DFT results

K2SnGeF6 (R3, No. 146) | rev-vdW-DF2 | ΔE_f -2.54 eV atom⁻¹
K2NiAs2 (Cmcm, No. 63) | r2SCAN+rVV10 | ΔE_f -0.36 eV atom⁻¹
C3S2Cl4 (Cmme, No. 67) | r2SCAN+D4 | ΔE_f -0.04 eV atom⁻¹
YPtGe2 (Immm, No. 71) | r2SCAN | ΔE_f -0.94 eV atom⁻¹
Rb2MgHgF6 (R-3m, No. 166) | r2SCAN | ΔE_f -2.82 eV atom⁻¹
BiRe2O6 (C2/c, No. 15) | r2SCAN | ΔE_f -1.61 eV atom⁻¹
Li5CuTe3 (P3m1) | HSEsol | ΔE_f -0.99 eV atom⁻¹
Hf2Ta3C4N (I4/mmm, No. 139) | r2SCAN | ΔE_f -0.96 eV atom⁻¹
Rb2AgTaS4 (Fddd, No. 70) | r2SCAN | ΔE_f -1.23 eV atom⁻¹
V2TcO6 (C2/m, No. 12) | r2SCAN | ΔE_f -2.30 eV atom⁻¹
LuSF (P6_3/mmc, No. 194) | PBE | ΔE_f -2.88 eV atom⁻¹
FeO(OH) (Pca21) | r2SCAN | ΔE_f -1.34 eV atom⁻¹ [measured: FeO(OH) (α, goethite, Pnma): formation enthalpy -133.6 kcal/mol]